First-principles data

| crystal | system | method | mean distance from P to 3 Si neighbours (for the defect's P) [Å] |
|---|---|---|---|
| 4H-SiC | P atom occupying a C lattice site neighboring a Ti atom occupying a Si lattice site, 4H structure, net charge +1, C3v-symmetric geometry | HSE06 at r²SCAN's lattice | 2.161 |